DFT results

[r2SCAN] Mn3AlC in Pm-3m: average net Bader charge per Mn atom = 0.44 e, average net Bader charge per Al atom = 0.36 e, average net Bader charge per C atom = -1.68 e
[r2SCAN] Ca2GeS3 in Immm: average net Bader charge per Ca atom = 1.51 e, average net Bader charge per Ge atom = 0.90 e, average net Bader charge per S atom = -1.31 e